Calculated properties

A Zn atom (bonded to 5 O; 3.85 Å from the defect) at an O vacancy (charge 0; the missing O was bonded to 3 In and 1 Ga; nearest metals Ga at 1.4 Å, In at 1.9 Å, In at 2.2 Å, In at 2.6 Å and Ga at 3.4 Å) in am-InGaZnO4 was studied in HSE06 on r2SCAN geometries (remark: such values missed their lab check; a learned potential made the glass), where its ⁶⁷Zn quadrupole coupling C_Q (eQV_zz/h) equals -7.0 MHz.